Simulation summary

Crystal; Space group; System; Theory; Remark; Result
the reaction Hdmap* → dmap* + H* on Al-terminated θ-CuAl2(001); -; Hdmap: 1-dimethylamino-2-propanol, dmap: 1-dimethylamino-2-propoxide; rev-vdW-DF2; not checked against measurements; surface reaction energy ΔE, each adsorbate in its own cell -1.27 eV
BHOC(CF3)(CHC(CF3)(O)) adsorbed on Rh(211); -; -; rev-vdW-DF2; some starts fell apart, so it may be short-lived; "smallest bond length between B of the adsorbate and Rh of the surface 2.06 Å; smallest bond length between H of the adsorbate and Rh of the surface 1.85 Å; smallest bond length between C of the adsorbate and Rh of the surface 2.12 Å; smallest bond length between O of the adsorbate and Rh of the surface 2.00 Å; boron–hydrogen bond length in the adsorbate 1.52 Å; boron–oxygen bond length in the adsorbate 1.39 Å"
amorphous SiO₂ with a surface OH concentration of 4.1 per nm²; -; "reaction O-H* + O-Zr(NMe2)3* → (O)2Zr(NMe2)2* + HNMe2 (later ligand exchange; following O-H* + Zr(NMe2)4 → O-Zr(NMe2)3* + HNMe2; the grafted Zr is bonded to one O of the surface), 1.45 nm² surface cell"; r2SCAN+rVV10; "not checked against measurements; one patch of a glass that a learned potential made"; ΔEr at the best site identified, products at infinite separation -0.18 eV
gaseous NbEtCl4; -; name: tetrachloro(ethyl)niobium; ωB97X-D3(BJ); -; "Hirshfeld charge on Nb 0.75 e; Hirshfeld charge of the ethyl ligand -0.09 e; least positive Hirshfeld partial charge among the chlorine atoms -0.18 e; most positive Cl net atomic charge by Hirshfeld partitioning -0.14 e"
the gas-phase dissociative electron attachment e⁻ + In(OH) → In⁻ + OH; -; -; B2GP-PLYP-D3(BJ)//ωB97X-D3(BJ); "not checked against measurements; an atom's spin-orbit lowering may be too small"; 0 K thermochemical threshold energy 3.80 eV
4H-silicon carbide; -; Ni(C) defect, polytype 4H, site C(k), defect charge +2, Ni relaxed off-site (akin to interstitial + adjacent vacancy), defect density 1e20 cm^-3, scattering by free carriers excluded, direction-averaged; HSE06 (partly with r2SCAN force constants) + T-matrix and Boltzmann transport; "the same calculation in r2SCAN missed its lab check on dopants that give free carriers; the defect's scattering is probably a little low; from a small supercell, whose images affect the defect strongly"; "phonon heat conductivity at a temperature of 200 K 222 W/(m·K); phonon heat conductivity at a temperature of 400 K 110 W/(m·K); phonon heat conductivity at a temperature of 600 K 79.3 W/(m·K)"
Si-terminated tetragonal WSi₂(112) surface with one Si atom at 2.5 Å depth replaced by Ge; -; -; rev-vdW-DF2; this method missed its lab check on pure metals; "substitutional formation energy E_form (Ge supplied by solid germanium, Si removed to solid silicon) 0.77 eV; E_seg (vs. equivalent site 4.4 Å deep, negative when this site is preferred) 0.12 eV"
amorphous InGaZnO4; -; "Ga atom (neighbours O at 1.77, 1.87, 1.89 and 1.89 Å; nearest metal Ga at 2.78 Å), defect-free, quenched sample 8"; DFT (r2SCAN); "not checked against measurements; a learned potential made the glass"; initial-state contribution to the Ga 1s binding energy shift from the average over Ga atoms in the defect-free film 0.24 eV
unsupported (011) nanosheet comprising 8 cationic layers of orthorhombic Pca21-Hf₀.₅Zr₀.₅O₂; -; c is the polar axis, cation planes alternate between Hf and Zr, equilibrium in-plane lattice, areas of the original cut, nothing adsorbed, face names follow the as-cut polarization; r2SCAN+rVV10; "not checked against measurements; the film left that phase as it relaxed, and what it became depends on the search"; "surface excess energy per unit area relative to the parent crystal, averaged over both sides 1.347 J/m^2; excess energy over the monoclinic bulk crystal (space group P21/c) 432.7 meV per cation; vacuum level on the side the polarization points toward minus that on the opposite side 0.00 eV"
amorphous gallium zinc oxide with an atomic Ga:Zn ratio of 1:1; -; O atom (bonded to 2 Ga and 1 Zn at 1.82 to 1.93 Å), non-defective cell, melt-quench realization 1; r2SCAN with semicore states; "such values missed their lab check; a learned potential made the glass"; electric quadrupole coupling constant C_Q of the O-17 nucleus 5.46 MHz
beta-gallium oxide; C2/m; Er(Ga) defect, Ga_oct site, q = 0; HSE06 (partly with r2SCAN force constants) + T-matrix; not checked against measurements; resonance frequency for phonon scattering 2.1 THz
bare wurtzite ZnO(10-10); -; -; r2SCAN ΔSCF on r2SCAN+rVV10 geometries; -; binding energy Eb of the 1s level of interior oxygen approximately 5 Å deep (with respect to the vacuum level, aligned to one measured peak) 535.47 eV
substitutional Mn on the Sc site at the Σ5 (310)[001] symmetric tilt grain boundary in L1₂-ordered Al₃Sc; -; one impurity atom per 1.06 nm²; DFT (PBEsol); not checked against measurements; solute segregation energy to the energetically preferred site from a substitutional site in bulk Al₃Sc (negative if bound) -0.41 eV
clean Cu(111); -; Cl atom (bonded to 3 Cu of the surface) of the adsorbed product of the step MoOCl4 → MoOCl3* + Cl*, surface coverage 1.14 nm⁻²; r2SCAN+rVV10; "may be in another magnetic state; the product may have lower forms"; "shortest Cl–Cu bond length to the surface 2.32 Å; maximum Cl–Cu bond distance to the substrate 2.41 Å; Δz above the uppermost heavy atom of the adsorbate-free surface 1.9 Å"
hydroxylated (1̄11) surface of monoclinic ZrO₂, with 4.5 bridging OH groups per nm²; -; reaction O-H* + HfCp(OMe)3 → O-Hf(C5H5)(OMe)2* + MeOH (HfCp(OMe)3 = (cyclopentadienyl)trimethoxohafnium), 1.33 nm² supercell; HSE06-D3(BJ)//r2SCAN+rVV10; "r2SCAN+rVV10 missed its lab check on barriers; a lower path may exist"; TS energy relative to separated reactants -2.64 eV
pre-reactive complex in the gas-phase reaction of MoCl₅ with (CH₃)₃CNH₂ forming Mo((CH₃)₃CNH)Cl₄ and HCl; -; doublet spin state; r2SCAN-D4//ωB97X-D3(BJ); not checked against measurements; enthalpy minus the summed enthalpies of the isolated reactants, all at 298 K -110.4 kJ mol⁻¹
gaseous CrO2HEt; -; name: ethylhydridodioxochromium; ωB97X-D3(BJ); -; "r(Cr-O) (center to ligand) 1.549 Å; r(Cr-H) (center to ligand) 1.561 Å; r(Cr-C) (center to ligand) 1.983 Å; angle between the Cr–C and Cr–H bonds 129 °; angle between the Cr–C and Cr–O bonds 106 °; angle between the Cr–H and Cr–O bonds 100 °"
gas-phase dissociative ionization e⁻ + pyrazole → C3H3N2 (SMILES C1=C[N]N=C1) + H⁺ + 2 e⁻; -; -; r2SCAN-D4//ωB97X-D3(BJ); -; 0 K thermochemical threshold energy 18.16 eV
2,2,6,6-tetramethyl-3,5-heptanedione (enol) adsorbed on Ru(0001), with a full layer of H in fcc hollows; -; non-dissociative adsorption, θ = 0.63 nm⁻²; vdW-DF2; not checked against measurements; energy of adsorption, negative when adsorption is favorable -0.65 eV
the gas-phase dissociative ionization e⁻ + HfMeCl → HfMe⁺ + Cl + 2 e⁻; -; -; CCSD(T)//ωB97X-D3(BJ); "not checked against measurements; spin-contaminated"; 0 K thermochemical threshold energy 11.60 eV
gas-phase dissociative electron attachment e⁻ + RuMeF3 → RuMeF2⁻ + F; -; -; ωB97M-V//ωB97X-D3(BJ); "not checked against measurements; a ground state's spin is unsure"; 0 K thermochemical threshold energy 1.30 eV
OH-terminated amorphous Al₂O₃ (7.2 OH nm⁻²); -; (cyclopentadienyl)indium adsorbed, 1.11 nm² periodic slab, gas held at 10 Pa; transition-state theory on r2SCAN+rVV10; "not checked against measurements; one patch of a glass that a learned potential made; the adsorbed molecule has a nearly broken bond; the slab has a lower form"; log10 of the equilibrium fractional coverage by the intact molecule at 250 °C, ignoring reactions -4.1
an interstitial O2 molecule in amorphous In-Ga-Zn oxide (In:Ga:Zn = 3:1:1); -; at a site beside a void where it rests at charge 0 as a triplet O2 molecule, with O bonded to In at 2.59 Å, and O bonded to no metal, Fermi level at the conduction band minimum, against O2 gas; hybrid DFT (HSE06); "a learned potential made the glass; not checked against measurements, and a related check on crystals missed; without dispersion; one site in one model; includes a lasting rearrangement of the glass"; "energy of formation for charge state -1 0.71 eV; energy of formation for charge state -2 0.55 eV"
c-silicon; -; (v(Si) + v(Si)) complex, spin state with total moment 1 μB for defect charge +1 and 0 μB for defect charge 0; DD-r2SCAN; "may be a broken-symmetry spin state; from an extrapolated curve; such barriers missed their lab check, and real ones can be far lower"; classical barrier for electron capture at charge state +1 (configuration-coordinate diagram) 2.32 eV